Simulation summary

[DFT-LDA] Y3ScAg2 (P4/mmm), (110) surface, 10.1 Å film (remark: doubtful: it includes the strain energy of another functional's geometry): surface energy σ = 1.23 J/m^2
[r2SCAN meta-GGA] Cd2Hg4Se3Te3 (Cm, no. 8), neutral Se_Te center (next to 1 Cd and 3 Hg), 36-atom cell, from the pure elements: defect formation energy = -0.18 eV
[MN15] MgHgZnS3 (C2, no. 5), Sb_Hg center, 1 in 5: theoretical gap between the highest occupied and lowest unoccupied levels = 2.512 eV, total spin moment ms of the cell = 1 Bohr magnetons, maximum atom-resolved spin moment = 0.502 Bohr magnetons
[DFT (PBEsol)] ZrNbO4(110) (I4_1md, no. 109), 4.8 Å film: surface energy σ = 1.12 J/m^2
[optPBE-vdW] Pd6Ag5Sn (P2/m), neutral Pd-on-Ag antisite (next to 4 Ag and 8 Pd), 24-atom cell, from the pure elements (remark: doubtful: it includes the strain energy of another functional's geometry): defect formation energy = 0.14 eV
[HSE06 hybrid DFT] Ba2CuSi2O7 (P-42_1m, no. 113): net magnetization = 0.08 Bohr magnetons per atom
[HSE12s] HfZrTi4N6 (P3m1, no. 156), neutral N_i center, 48-atom cell: N(E) within ~0.4 eV of EF = 0.301 states/eV per atom
[r2SCAN meta-GGA] In2NP (P3m1), C substituting for N (site 2 of 4), 1 in 12 (remark: doubtful): total spin moment ms of the cell = 0.362 Bohr magnetons, maximum atom-resolved spin moment = 0.060 Bohr magnetons
[HSE06 hybrid DFT] Mg4PdAl(100) (I422, no. 97), 13.4 Å film (remark: doubtful: it includes the strain energy of another functional's geometry): surface energy σ = 0.93 J/m^2
[r2SCAN+rVV10] Zr2TaSe5Te (P1, no. 1), neutral Ta_i center, 36-atom cell: N(E) within ~0.4 eV of EF = 0.408 states/eV per atom
[r2SCAN meta-GGA] FeNiSe4 (C2/m, no. 12): net magnetization = 0.26 Bohr magnetons per atom
[DFT (PBEsol)] Ag3CuAl2(110) (P4mm, no. 99), 6.4 Å film: surface energy σ = 1.10 J/m^2
[PET-MAD-S 1.6+D3(BJ) (machine-learned potential)] Ga8SeS7 (Cm): cell volume per atom = 21.7 Å³/atom
[HSE06 hybrid DFT] Zr10CrSb4As (C2, no. 5), neutral As_Sb center, 32-atom cell: N(E) within ~0.4 eV of EF = 0.634 states/eV per atom
[PET-MAD-S 1.6 (machine-learned potential)] La2Pd3Pt9Sb2 (I4/mmm, no. 139): transverse sound velocity vt of the polycrystalline aggregate = 1.828 km s⁻¹, elastic-constant Debye temperature TD = 235.1 K
[SevenNet-0 (machine-learned potential)] SrNiSiN (P4/nmm, no. 129) (remark: doubtful: it relaxed to a cell whose proportions differ from the given one's by over 8%): C44 = 36.57 GPa, VRH Poisson's ratio = 0.348, polycrystalline longitudinal sound velocity = 5.340 km s⁻¹, transverse sound velocity vt of the polycrystalline aggregate = 2.581 km s⁻¹, elastic-constant Debye temperature TD = 344.3 K